Simulation summary

At the HSE level, ZnPdRhAl (space group F-43m) shows a volume of 14 Å³ per atom.